Q: What does r2SCAN meta-GGA give for tetragonal Ru5W2SiB2 (P4/mbm)?
A: The cell volume per atom is 12.1 Å^3/atom.

Task: estimate the r2SCAN meta-GGA result for NaZnPuO5 (C2/c).
Answer: cell volume per atom 14.2 Å^3/atom

Q: What does r2SCAN meta-GGA give for orthorhombic Bi2Pd6Te (Immm)?
A: The cell volume per atom is 19.6 Å^3/atom.

Q: What does r2SCAN+rVV10 give for monoclinic AlYSe3 (Pm)?
A: The cell volume per atom is 27.5 Å^3/atom.

Q: What does r2SCAN meta-GGA give for monoclinic In2ZnSr2 (C2/m)?
A: The cell volume per atom is 30.4 Å^3/atom.

Q: What does r2SCAN+rVV10 give for rhombohedral BiCe2I2 (R-3m)?
A: The cell volume per atom is 39.2 Å^3/atom.

Q: What does r2SCAN meta-GGA give for monoclinic ThSe2O7 (P21/c)?
A: The cell volume per atom is 15.0 Å^3/atom.

Task: estimate the r2SCAN meta-GGA result for rhombohedral AmAg3Se3 (R-3).
Answer: cell volume per atom 24.3 Å^3/atom

Task: estimate the r2SCAN meta-GGA result for Ce2O(PO4)2 (Cmce).
Answer: cell volume per atom 15.6 Å^3/atom

Q: What does r2SCAN meta-GGA give for monoclinic VNbTa4 (C2/m)?
A: The cell volume per atom is 17.4 Å^3/atom.

Task: estimate the r2SCAN+U result for TlCeNiF6 (P-31c).
Answer: cell volume per atom 18.8 Å^3/atom

Task: estimate the r2SCAN meta-GGA result for cubic Co4Ca3Ge4 (I-43m).
Answer: cell volume per atom 17.5 Å^3/atom

Task: estimate the r2SCAN meta-GGA result for tetragonal In2PtBaGe (I4mm).
Answer: cell volume per atom 25.0 Å^3/atom

Q: What does r2SCAN meta-GGA give for orthorhombic NiLa3Ge2 (Pnma)?
A: The cell volume per atom is 26.3 Å^3/atom.

Q: What does r2SCAN meta-GGA give for monoclinic Zn4Pd4La3 (C2/m)?
A: The cell volume per atom is 21.3 Å^3/atom.

Task: estimate the r2SCAN+rVV10 result for monoclinic BaSbCl (P21/m).
Answer: cell volume per atom 31.6 Å^3/atom

Q: What does r2SCAN meta-GGA give for cubic WVNb2 (Fm-3m)?
A: The cell volume per atom is 16.6 Å^3/atom.

Q: What does r2SCAN+U+rVV10 give for triclinic TiGaTl2Br6 (P-1)?
A: The cell volume per atom is 31.4 Å^3/atom.

Q: What does r2SCAN meta-GGA give for monoclinic Ga6Rh5Ni (C2/m)?
A: The cell volume per atom is 13.3 Å^3/atom.

Q: What does r2SCAN meta-GGA give for orthorhombic Ga4Ni3Ca2 (Fmmm)?
A: The cell volume per atom is 16.9 Å^3/atom.

Task: estimate the r2SCAN meta-GGA result for tetragonal InAuZr6 (P4/mmm).
Answer: cell volume per atom 21.6 Å^3/atom

Task: estimate the r2SCAN+U result for Li2Cu2O(SO4)2 (P42/m).
Answer: cell volume per atom 11.7 Å^3/atom

Task: estimate the r2SCAN meta-GGA result for orthorhombic Ni6Sc5Y (Cmmm).
Answer: cell volume per atom 16.2 Å^3/atom

Task: estimate the r2SCAN+rVV10 result for tetragonal BiCuBaAs (P4/nmm).
Answer: cell volume per atom 27.2 Å^3/atom